First-principles data

Q: What does PBE give for Gd3CrS6 in C2/m?
A: The largest atomic moment is 6.90 μB, the magnetisation is 0.00 T and the lead of parallel spins over the best other order is -7 meV per magnetic atom.

Q: What does r²SCAN give for cubic barium silver tantalum oxide Ba2AgTaO6 in Fm-3m?
A: The largest atomic moment is 0.64 μB, the magnetisation is 0.00 T and the lead of parallel spins over the best other order is -113 meV per magnetic atom.

Q: What does PBE give for monoclinic iron hafnium tantalum oxide FeHfTa4O13 in Cm?
A: The largest atomic moment is 3.23 μB, the magnetisation is 0.17 T, the size of the spin polarisation at Fermi level is 100 % and the lead of parallel spins over the best other order is 0.0 meV per magnetic atom.

Task: estimate the r²SCAN result for orthorhombic calcium silver iron sulfide CaAg2Fe2S5 in Cmc21.
Answer: largest atomic moment 3.39 μB, magnetisation 0.00 T and lead of parallel spins over the best other order -473 meV per magnetic atom

Q: What does r²SCAN+U+rVV10 give for WMoBr6 in P-31m?
A: The largest atomic moment is 2.23 μB, the magnetisation is 0.00 T and the lead of parallel spins over the best other order is -167 meV per magnetic atom.

Q: What does r²SCAN+U give for tetragonal sodium manganese fluoride Na2MnF5 in P4/mmm?
A: The largest atomic moment is 3.27 μB, the magnetisation is 0.00 T and the lead of parallel spins over the best other order is -58 meV per magnetic atom.

Task: estimate the r²SCAN+U result for tetragonal Mn2SbO6 in P42/mnm.
Answer: largest atomic moment 3.16 μB, magnetisation 0.86 T, size of the spin polarisation at Fermi level 100 % and lead of parallel spins over the best other order 20.9 meV per magnetic atom

Q: What does r²SCAN give for hexagonal cesium rubidium vanadium fluoride CsRbV2F6 in P-6m2?
A: The largest atomic moment is 2.15 μB, the magnetisation is 0.00 T and the lead of parallel spins over the best other order is -171 meV per magnetic atom.

Q: What does PBE give for tetragonal copper metaphosphate in I4122?
A: The largest atomic moment is 0.66 μB, the magnetisation is 0.05 T and the lead of parallel spins over the best other order is -0.1 meV per magnetic atom.

Q: What does r²SCAN+U give for calcite-type iron borate?
A: The largest atomic moment is 4.05 μB, the magnetisation is 0.00 T and the lead of parallel spins over the best other order is -111 meV per magnetic atom.
In experiments on FeBO3 (R-3c), the ordered moment is 4.7 μB (for Fe, 77 K) and the saturation magnetisation is 0.0115 T (300 K, weak ferromagnetic moment).

Q: What does PBE give for rhombohedral barium chloride BaCl3 in R-3m?
A: The largest atomic moment is 0.33 μB, the magnetisation is 0.11 T, the size of the spin polarisation at Fermi level is 100 % and the lead of parallel spins over the best other order is 1 meV per magnetic atom.

Task: estimate the r²SCAN+U result for monoclinic GdW2O7(OH) in Pc (remark: the magnetic order is undecided).
Answer: largest atomic moment 6.86 μB, magnetisation 0.53 T and lead of parallel spins over the best other order 0.0 meV per magnetic atom

Task: estimate the r²SCAN result for tetragonal vanadium manganese antimonide VMnSb in P4/nmm.
Answer: largest atomic moment 3.92 μB, magnetisation 0.00 T, size of the spin polarisation at Fermi level 0.0 % and lead of parallel spins over the best other order -128 meV per magnetic atom

Q: What does r²SCAN give for ilmenite-type MnSnO3 in R-3?
A: The largest atomic moment is 4.15 μB, the magnetisation is 0.00 T and the lead of parallel spins over the best other order is -20 meV per magnetic atom.

Task: estimate the r²SCAN+rVV10 result for trigonal MgFeO2(OH) in P-3m1.
Answer: largest atomic moment 3.52 μB, magnetisation 0.00 T and lead of parallel spins over the best other order -277 meV per magnetic atom

Task: estimate the r²SCAN+rVV10 result for tetragonal copper manganese fluoride CuMnF4 in I4/mcm.
Answer: largest atomic moment 4.32 μB, magnetisation 0.70 T and lead of parallel spins over the best other order -50 meV per magnetic atom